{"formula": "4H-SiC", "case": "point defect Re_C, 4H polytype, C k site, charge state +3, Re relaxed off-site, free-carrier scattering neglected, defect concentration 1×10²⁰ cm⁻³, directionally averaged", "xc": "r2SCAN + T-matrix and Boltzmann transport", "remark": "this method missed its lab check on dopants that give free carriers; the defect's scattering is probably a little low", "lattice thermal conductivity κ_L at 300 K including only the force-constant perturbation of the defect [W m⁻¹ K⁻¹]": 214}